First-principles data

| compound | case | theory | remark | result |
|---|---|---|---|---|
| hydroxylated α-cristobalite SiO2(101) with 4.9 single silanols per nm² | reaction O-Ru(C5H5)* + H2O → O-Ru(OH)* + CpH (co-reactant's ligand exchange; following O-H* + RuCp2 → O-Ru(C5H5)* + CpH; the grafted Ru is bonded to one O and one OH of the surface), 1.63 nm² cell | rev-vdW-DF2//r2SCAN+rVV10 | not checked against measurements | E_ads before reaction (negative = bound) -0.91 eV; overall reaction energy, from separated reactants to separated products 2.58 eV; reaction energy ΔE, separated reactants → adsorbed products (before desorption) -0.06 eV; energy needed to release the adsorbed product into the gas phase 2.65 eV |
| H-passivated Si(110) | reaction Ge2H6(g) + H* → GeH3* + GeH4(g) (exchange with a surface group; the molecule's Ge atom gives one of its own H atoms to the leaving group, and takes the surface's) at a surface Si atom, 1.25 nm² cell | HSE06-D3(BJ)//r2SCAN+rVV10 | not checked against measurements | E_ads before reaction (negative = bound) -0.36 eV; overall reaction energy, from separated reactants to separated products -0.18 eV; reaction energy ΔE, separated reactants → adsorbed products (before desorption) -0.43 eV; energy needed to release the adsorbed product into the gas phase 0.24 eV |
| Si0.5Ge0.5 (100) (2x1, H termination, 1 H/dimer atom) | reaction Si-H* + SiH2Cl2 → Si-SiH2Cl* + HCl (ligand exchange on a hydrogen-ended surface), 1.22 nm² cell | RPBE//r2SCAN+rVV10 | not checked against measurements; one random arrangement of the alloy | E_ads before reaction (negative = bound) 0.27 eV; overall reaction energy, from separated reactants to separated products 0.80 eV; reaction energy ΔE, separated reactants → adsorbed products (before desorption) 1.12 eV; energy needed to release the adsorbed product into the gas phase -0.33 eV |
| Ge(001)-(2×1):H surface, apart from the reacting sites | reaction Ge2H6(g) → Ge2H5* + H* (dissociative adsorption) at the two atoms of one dimer (bare Ge and bare Ge), 2.56 nm² cell | RPBE//r2SCAN+rVV10 | not checked against measurements | E_ads before reaction (negative = bound) 0.24 eV; product energy referenced to the separated reactants -0.97 eV |